Computed values

rev-vdW-DF2 gives CHCCHCCF2 adsorbed on Al/Cu-terminated θ-CuAl2 (101) slab (remark: this method missed its lab check on binding energies) a harmonic Gibbs free energy of adsorption at 10 Pa and 200 °C of -1.53 eV, a harmonic Gibbs free energy of adsorption at 10 Pa and 300 °C of -1.20 eV and a harmonic Gibbs free energy of adsorption at 10 Pa and 400 °C of -0.88 eV.
r2SCAN+rVV10//rev-vdW-DF2 gives the Al(CH3CH(CH2)CH3)2(CH2CHCH2) adsorbate on the Al-terminated Ni2Al3(10-11) surface (remark: the same calculation in rev-vdW-DF2 missed its lab check on binding energies; some starts fell apart, so it may be short-lived) a harmonic Gibbs free energy of adsorption at 10 Pa and 200 °C of -1.06 eV, a harmonic Gibbs free energy of adsorption at 10 Pa and 300 °C of -0.75 eV and a harmonic Gibbs free energy of adsorption at 10 Pa and 400 °C of -0.43 eV.
optB88-vdW//rev-vdW-DF2 predicts that adsorbed ScCl3 on Sc–Si-terminated ScSi(010) (lattice constants ordered c < a < b) (remark: the same calculation in rev-vdW-DF2 missed its lab check on binding energies) has a harmonic Gibbs free energy of adsorption at 10 Pa and 200 °C of -2.75 eV, a harmonic Gibbs free energy of adsorption at 10 Pa and 300 °C of -2.48 eV and a harmonic Gibbs free energy of adsorption at 10 Pa and 400 °C of -2.21 eV.
rev-vdW-DF2 predicts that Al(Me-amd)Cl2 adsorbed on Al/Cu-terminated η2-CuAl(001) (axes b < c < a) (Me-amd: N,N'-dimethylacetamidinate) (remark: this method missed its lab check on binding energies) has a harmonic Gibbs free energy of adsorption at 10 Pa and 200 °C of -0.46 eV, a harmonic Gibbs free energy of adsorption at 10 Pa and 300 °C of -0.14 eV and a harmonic Gibbs free energy of adsorption at 10 Pa and 400 °C of 0.18 eV.